Calculated properties

| formula | space group | case | theory | isomer shift against a source of ¹⁸⁹Ir (Os) [mm/s] | quadrupole coupling (Os) [mm/s] | field gradient Vzz (Os) [×10²¹ V/m²] | field gradient's asymmetry (Os) |
|---|---|---|---|---|---|---|---|
| europium osmium boride EuOs4B4 | P4_2/n, No. 86 | 189Os Mössbauer resonance | DFT (r2SCAN) | -0.18 | 14.92 | 21.0 | 0.62 |
| lanthanum osmium germanide LaOsGe3 | I4mm, No. 107 | 189Os Mössbauer resonance | DFT (r2SCAN) | -0.02 | -2.73 | -3.83 | 0.00 |
| Tl2OsO2F4 | C2/m, No. 12 | 189Os Mössbauer resonance | DFT (r2SCAN) | -0.19 | -33.77 | -47.4 | 0.02 |